We ran r2SCAN+rVV10 on a neutral interstitial Li atom (Li(i)) in trigonal CoC6N6H3 (P-31m) (32-atom cell) and found that its net μ_spin per cell is 1 μ_B and its largest local spin magnetic moment μ_spin is 0.824 μ_B. When a neutral H interstitial in Cu2HgI4 (P-42m) (28-atom cell) is calculated with GGA-PBEsol, the net μ_spin per cell is 1 μ_B and the largest local spin magnetic moment μ_spin is 0.167 μ_B. We ran GGA-PBEsol on a neutral vacant Ta site (Va(Ta)) in monoclinic Li3O4Ta (C2/m) (48-atom cell) and found that its net μ_spin per cell is 5 μ_B and its largest local spin magnetic moment μ_spin is 0.925 μ_B. When neutral vanadium on the Ag site in trigonal Ag2FeKO8V2 (P-3) (42-atom cell) is calculated with GGA-PBEsol (remark: not the ground state; doubtful: the moment doesn't fit the electron count, so bands are partly filled on this k-mesh), the net μ_spin per cell is 14.42 μ_B and the largest local spin magnetic moment μ_spin is 3.475 μ_B. When Ru substituting for W (4-fold site) in La2W3O12 (C2/c) (1 in 6) is calculated with r²SCAN, the net μ_spin per cell is 2 μ_B and the largest local spin magnetic moment μ_spin is 0.897 μ_B. We ran GGA-PBEsol on a neutral F self-interstitial (F(i)) in trigonal CsF6LaPb (P3) (27-atom cell) and found that its net μ_spin per cell is 1 μ_B and its largest local spin magnetic moment μ_spin is 0.203 μ_B. We ran rev-vdW-DF2+U on substitutional Ni on the N site (Ni(N)) in cubic AgBC4N4 (P-43m) (1 in 16) and found that its net μ_spin per cell is 1 μ_B and its largest local spin magnetic moment μ_spin is 0.651 μ_B. When a neutral Cr-on-P antisite in CrVP2O8F2 (P-1) (28-atom cell) is calculated with r2SCAN+rVV10, the net μ_spin per cell is 7 μ_B and the largest local spin magnetic moment μ_spin is 2.455 μ_B. We ran TASK on a neutral interstitial Cu atom (Cu(i)) in trigonal LaMnO6Sb (P312) (27-atom cell) and found that its net μ_spin per cell is 10 μ_B and its largest local spin magnetic moment μ_spin is 3.309 μ_B. When substitutional Ir on the W site (Ir(W)) in tetragonal BaO4W (1 in 4) is calculated with r²SCAN, the net μ_spin per cell is 1 μ_B and the largest local spin magnetic moment μ_spin is 0.459 μ_B. We ran BEEF-vdW on substitutional Ru on the Ir site (Ru(Ir)) (site 1 of 2) in monoclinic B4Ir3Rh3Sc2 (P2/m) (1 in 6) (remark: doubtful) and found that its net μ_spin per cell is 0.004 μ_B. We ran rev-vdW-DF2 on C substituting for N (site 2 of 3) in Al2B4N5P (P1) (1 in 15) (remark: doubtful: the cell isn't fully relaxed) and found that its net μ_spin per cell is 0.999 μ_B and its largest local spin magnetic moment μ_spin is 0.104 μ_B. When substitutional B on the C site (B(C)) (next to 3 Cr and 3 Hf) in trigonal Al2C2CrHf3 (P3m1) (1 in 8) is calculated with HSE, the net μ_spin per cell is 9.969 μ_B and the largest local spin magnetic moment μ_spin is 2.528 μ_B. When a neutral Ge interstitial in HfTiGe2O8 (Cm) (36-atom cell) is calculated with r²SCAN, the net μ_spin per cell is 2 μ_B and the largest local spin magnetic moment μ_spin is 0.641 μ_B. We ran r²SCAN on V substituting for In in InGaZnO4 (R3m) (1 in 4) and found that its net μ_spin per cell is 2 μ_B and its largest local spin magnetic moment μ_spin is 1.688 μ_B. When substitutional Cd on the In site (Cd(In)) (site 2 of 5) in monoclinic As3GaIn5P3 (Pm) (1 in 10) is calculated with BLYP (remark: doubtful), the net μ_spin per cell is 0.353 μ_B and the largest local spin magnetic moment μ_spin is 0.042 μ_B. When a neutral vacant As site (Va(As)) (site 2 of 3) in trigonal ordered In0.25Al0.75P0.25As0.75 (P3m1) (32-atom cell) is calculated with HSE (remark: doubtful), the net μ_spin per cell is 0.500 μ_B and the largest local spin magnetic moment μ_spin is 0.040 μ_B. When substitutional C on the N site (C(N)) (next to 4 In and 2 Sc) in monoclinic In2N6Sc3Y (P2/m) (1 in 12) is calculated with r²SCAN, the net μ_spin per cell is 1 μ_B and the largest local spin magnetic moment μ_spin is 0.269 μ_B. When Co substituting for V in Ca3VN3 (Cmcm) (1 in 4) is calculated with r2SCAN+rVV10, the net μ_spin per cell is 4 μ_B and the largest local spin magnetic moment μ_spin is 2.416 μ_B. When W substituting for Ta in LiCu2TaSe4 (P-42m) (1 in 4) is calculated with MS1, the net μ_spin per cell is 1 μ_B and the largest local spin magnetic moment μ_spin is 0.603 μ_B. When Pt substituting for Ti in perovskite YTiO3 (Pnma) (1 in 8) is calculated with r²SCAN (remark: doubtful), the net μ_spin per cell is 5.976 μ_B. We ran r2SCAN+rVV10 on a neutral Cl vacancy (site 1 of 2) in Mn2Cl2BrI (Cm) (24-atom cell) and found that its net μ_spin per cell is 1 μ_B and its largest local spin magnetic moment μ_spin is 4.580 μ_B. When Cr substituting for Bi in rhombohedral BiAlO3 (R3c) (1 in 8) is calculated with r²SCAN, the net μ_spin per cell is 3 μ_B and the largest local spin magnetic moment μ_spin is 2.938 μ_B. When substitutional Ir on the Ta site (Ir(Ta)) in M-O4TaY (C2/c) (1 in 4) is calculated with r2SCAN+rVV10, the net μ_spin per cell is 2 μ_B and the largest local spin magnetic moment μ_spin is 0.899 μ_B. When substitutional Rh on the Ti site (Rh(Ti)) in O2Ti-II (Pbcn) (1 in 8) is calculated with r²SCAN, the net μ_spin per cell is 1 μ_B and the largest local spin magnetic moment μ_spin is 0.537 μ_B. When substitutional Sn on the Bi site (Sn(Bi)) in rhombohedral Bi2O4Sr (R-3m) (1 in 8) is calculated with r2SCAN+D3(BJ) (remark: doubtful: the moment doesn't fit the electron count, so bands are partly filled on this k-mesh), the net μ_spin per cell is 0.556 μ_B and the largest local spin magnetic moment μ_spin is 0.044 μ_B. We ran r2SCAN+rVV10 on a neutral vacant Cl site (Va(Cl)) (2-fold site) in tetragonal Cl6K2MnNa (I4/m) (30-atom cell) and found that its net μ_spin per cell is 13 μ_B and its largest local spin magnetic moment μ_spin is 4.183 μ_B. We ran r²SCAN on Re substituting for Sn in Sr2SnO4 (Cmce) (1 in 4) and found that its net μ_spin per cell is 3 μ_B. When substitutional Co on the Cu site (Co(Cu)) in orthorhombic CuO6Ta2 (Imm2) (1 in 4) is calculated with GGA-PBEsol, the net μ_spin per cell is 6 μ_B and the largest local spin magnetic moment μ_spin is 2.659 μ_B. We ran MS-B86bl on a neutral vacant Rb site (Va(Rb)) in monoclinic AlRbS2 (C2) (32-atom cell) (remark: doubtful) and found that its net μ_spin per cell is 1.003 μ_B. When neutral Pd on the Ni site (Pd(Ni)) in tetragonal NiPd3 (P4/mmm) (32-atom cell) is calculated with HISS (remark: doubtful: the run may have ended in a false, metastable or unconverged electronic or spin state), the net μ_spin per cell is 14.92 μ_B and the largest local spin magnetic moment μ_spin is 1.465 μ_B. When neutral vanadium on the I site (next to 1 Cd and 2 V) in a sheet of CdI4V (36-atom cell) is calculated with WC, the net μ_spin per cell is 18 μ_B and the largest local spin magnetic moment μ_spin is 2.977 μ_B.